Calculated properties

At the r²SCAN level, CaAg2ZnGa in Imm2 shows a states at the Fermi level of 0.38 per eV per atom.
At the r²SCAN level, Cr₂AlS₄ in Fd3̄m shows a shear modulus of 37.3 GPa, a Young's modulus of 98.2 GPa, a Poisson ratio of 0.32, a density of 3.40 g/cm³, a hydrostatic bulk modulus of 88.6 GPa and a universal anisotropy index of 0.78.
At the r²SCAN level, AuIrRh₂ in P4/mmm shows an electrons per atom (filled shells, Rh 4d) of 8.2, a band centre from the Fermi level (filled shells, Rh 4d) of -2.78 eV, an electrons per atom (filled shells, Ir 5d) of 7.7, a band centre from the Fermi level (filled shells, Ir 5d) of -3.91 eV, an electrons per atom (filled shells, Au 5d) of 9.7 and a band centre from the Fermi level (filled shells, Au 5d) of -4.52 eV.
According to r²SCAN+rVV10, Ga2AlTe3 in C2/m has a hole mass (at 4° from a) of 0.30 m_e, a hole mass (along b) of 1.1 m_e and a hole mass (at 4° from the normal to the ab plane) of 3.5 m_e.